[r²SCAN] K2Te5 (C2/m), Sb substituting for Te (4-fold site), 1 in 20: substitutional energy = 0.7 eV